Compound & Space group & System & Functional & Remark & Vacuum work function [eV] \\
\hline
(11$\bar{2}$0)-oriented Ba$_2$Rh surface & P$\bar{3}$m1 & 8.8 Å slab & r2SCAN+SOC & - & 2.2 \\
NbNiSn & F-43m & (110) surface, 8.4 Å film & mBEEF & - & 4.8 \\
(100)-oriented Fe$_2$NiW surface & I$\bar{4}$m2 & 3.6 Å slab & optB86b-vdW & - & 4.7 \\
Mg2LaZn2 & I4/mmm & (100) surface, 4.3 Å film & rMS-RPBEl & - & 3.2 \\
VPd6Cu5 & Cmmm & (010) surface, 17.5 Å film & HSE12s & - & 4.6 \\
(110)-oriented AsNZr$_2$ surface & P4/mmm & 5.0 Å slab & DFT (r2SCAN) & - & 3.8 \\
NaBa2RuO6 & Fm-3m & (110) surface, 5.8 Å film & DFT (PBEsol) & - & 4.3 \\
(001)-oriented Cu$_5$GePt$_4$ surface & P$\bar{1}$ & 11.5 Å slab & DFT (r2SCAN) & - & 4.9 \\
(100)-oriented PtTa$_5$ surface & C2/m & 9.6 Å slab & r2SCAN+SOC & doubtful: the cells may differ in a second way, such as a distortion that only some of them made, so their differences needn't come from the stated change & 4.0 \\
(100)-oriented IrMgP surface & Pnma & 9.5 Å slab & DFT (r2SCAN) & - & 4.4 \\
(110)-oriented Au$_3$V surface & P4/nmm & 11.0 Å slab & DFT (PBEsol) & - & 5.0 \\
Pt$_2$Se$_8$SnTi & - & Pt-site Al ($\mathrm{Al_{Pt}}$) (site 1 of 2) in a sheet, substitution level 1/6 & DFT (r2SCAN) & - & 5.9 \\
B3PAsSb & Cm & (010) surface, 5.1 Å film & MS1 & - & 5.6 \\
Ir4Pt5 & I4/mmm & (100) surface, 12.4 Å film & hybrid DFT (HSE06) & - & 5.2 \\
(100)-oriented PdSi$_2$Zr$_2$ surface & Immm & 5.7 Å slab & DFT (PBEsol) & - & 4.0 \\
Pd5SnTe2 & - & neutral Pd-on-Sn antisite in a sheet, 32-atom cell & DFT (PBEsol) & - & 4.4 \\
(10$\bar{1}$0)-oriented CaSb surface & P6$_3$/mmc & 12.3 Å slab & DFT (PBEsol) & doubtful & 3.1 \\
Rh4Zn3Sb & I4/mmm & (100) surface, 6.5 Å film & DFT (r2SCAN) & - & 4.7 \\
AlZnZr$_2$ & - & slab cut parallel to the (010) plane, approximately 8 Å thick, indexed in the ordered unit cell, with Ga on the outermost Al sites & DFT (PBEsol) & - & 3.4 \\
(110)-oriented AuCa$_5$Zn$_4$ surface & P4/mmm & 10.2 Å slab & hybrid DFT (HSE06) & - & 3.0 \\
(001)-oriented Ir$_2$Y$_5$ surface & C2/c & 3.5 Å slab & DFT (LDA) & - & 2.2 \\
(110)-oriented Ge$_4$NbW surface & C2/m & 6.2 Å slab & SCAN & - & 4.9 \\
(110)-oriented RhSn$_4$ surface & Ccce & 8.3 Å slab & MS-PBEl & - & 4.2 \\
Sr3MgIn2 & P4/mmm & (110) surface, 8.6 Å film & hybrid DFT (HSE06) & - & 3.1 \\